## decomposition step of surface-bound cyclic C(CHCH2)CHCHCHCH to cyclic C(CHCH)CHCHCHCH plus adsorbed H on Ru(10-11)
rev-vdW-DF2 results
C-H separation at the saddle point for the dissociating bond: 1.63 Å
modulus of the imaginary harmonic frequency of the transition structure on a rigid slab: 807 cm^-1
Q_ads^TS (Bader, net): -0.77 e
ZPE correction to the forward barrier: -0.13 eV

## cyclo[CCHCH(O)CHCHCH](ads) + O(ads) → cyclo[CCCH(O)CHCHCH](ads) + OH(ads) on Ir(211)
rev-vdW-DF2 results
C-H separation at the saddle point for the dissociating bond: 1.59 Å
H-O bond length in the transition state (forming bond): 1.13 Å
modulus of the imaginary harmonic frequency of the transition structure on a rigid slab: 916 cm^-1
Q_ads^TS (Bader, net): -1.33 e
ZPE correction to the forward barrier: -0.18 eV

## reaction tmm* + O* → CH2C(CH)CH2* + OH* on Mo(111), tmm: trimethylenemethane
rev-vdW-DF2 results
C-H separation at the saddle point for the dissociating bond: 1.53 Å
H-O bond length in the transition state (forming bond): 1.19 Å
modulus of the imaginary harmonic frequency of the transition structure on a rigid slab: 1304 cm^-1
Q_ads^TS (Bader, net): -1.98 e
ZPE correction to the forward barrier: -0.16 eV

## the reaction Rh(C2H4)2(acac)* + O* → Rh(CH3C(O)CHC(CH2)O)(C2H4)2* + OH* on Rh(211), acac: acetylacetonate
rev-vdW-DF2 results
C-H separation at the saddle point for the dissociating bond: 1.41 Å
H-O bond length in the transition state (forming bond): 1.26 Å
modulus of the imaginary harmonic frequency of the transition structure on a rigid slab: 1580 cm^-1
Q_ads^TS (Bader, net): -0.93 e
ZPE correction to the forward barrier: -0.14 eV